1. Cd2MgSe2S (Cc): r2SCAN meta-GGA shear modulus 16 GPa, Young's modulus 45 GPa
2. Mn2CaGe2 (I4/mmm): r2SCAN meta-GGA shear modulus 48 GPa, Young's modulus 116 GPa
3. HfZr3N (Pmn21): r2SCAN meta-GGA shear modulus 64 GPa, Young's modulus 165 GPa
4. TlPd5Si (P4/mmm): r2SCAN meta-GGA shear modulus 51 GPa, Young's modulus 138 GPa
5. ReLi2Br6 (P-31m): r²SCAN+rVV10 shear modulus 9 GPa, Young's modulus 23 GPa
6. ZrNb2 (I4/mmm): r2SCAN meta-GGA shear modulus 25 GPa, Young's modulus 70 GPa
7. Th4Ge3Sb (Cmmm): r2SCAN meta-GGA shear modulus 50 GPa, Young's modulus 126 GPa
8. PtHfSi (Pnma): r2SCAN meta-GGA shear modulus 111 GPa, Young's modulus 281 GPa
9. HoFe3Ge2 (Pnma): r2SCAN meta-GGA shear modulus 62 GPa, Young's modulus 157 GPa
10. Ba2GeSe4 (P21/m): r2SCAN meta-GGA shear modulus 14 GPa, Young's modulus 36 GPa
11. Ta2KTe4 (C2/m): r2SCAN meta-GGA shear modulus 18 GPa, Young's modulus 46 GPa
12. Mg2BO3F (Pnma): r2SCAN meta-GGA shear modulus 65 GPa, Young's modulus 167 GPa